HLE16 predicts that In3Ga3P5As in P3m1 has a hole mass (harmonic mean over directions) of 0.290 m_e.

DFT (r2SCAN) predicts that CuZnHgBS4 in I-4 has a hole mass (harmonic mean over directions) of 0.741 m_e and a highest zone-centre vibration of the computed cell of 627.2 cm⁻¹.

mBJ gives GaBiO4 in Cmmm (remark: doubtful) a hole mass (harmonic mean over directions) of 1.833 m_e.

DFT (PBEsol) predicts that Cu2YGaSe4 in I-42m has a hole mass (harmonic mean over directions) of 0.615 m_e, an elastic constant C11 of 76.81 GPa, an elastic constant C12 of 76.71 GPa, an elastic constant C13 of 56.71 GPa and an elastic constant C33 of 64.37 GPa.

vdW-DF2 predicts that Mg3PI3 in Pm (remark: doubtful) has a hole mass (harmonic mean over directions) of 0.663 m_e.

DFT-LDA gives ZnIn3PSe4 in P1 a hole mass (harmonic mean over directions) of 0.235 m_e.

DFT (r2SCAN) predicts that KZrPO5 in C2/c (remark: doubtful) has a hole mass (harmonic mean over directions) of 0.831 m_e.

r2SCAN+D3(BJ) gives InGaSeTe in P3m1 a hole mass (harmonic mean over directions) of 0.231 m_e.

r2SCAN+D3(BJ) predicts that Bi3SbS4F4 in Pm (remark: doubtful) has a hole mass (harmonic mean over directions) of 1.493 m_e.

DFT-LDA predicts that MgTl2Cl4 in C2/m has a hole mass (harmonic mean over directions) of 1.048 m_e.

AM05 predicts that Na4BaSb2 in R-3m has a hole mass (harmonic mean over directions) of 0.475 m_e.

hybrid DFT (HSE06) predicts that Na6OSe2 in P-3m1 (remark: doubtful) has a hole mass (harmonic mean over directions) of 1.313 m_e.